Simulation summary

1. AlGa3P3As (Amm2): PBEsol mean interatomic distance between aluminum and its 4 nearest neighbouring atoms 2.384 Å
2. GaAl3O6 (Cm): PBE mean interatomic distance between aluminum and its 4 nearest neighbouring atoms 1.873 Å